Task: estimate the r2SCAN+rVV10 result for initially bare Cu2O(111), after adsorbing 9.7 HCl per nm² (1.24 nm² cell) (remark: a rebuilt layer, which a real surface needn't reach; from a provisional projection).
Answer: mean Cl-Cu ICOHP (added Cl bonded to 2 Cu) -2.17 eV and mean Cl-Cu bond order ICOBI (added Cl bonded to 2 Cu) 0.33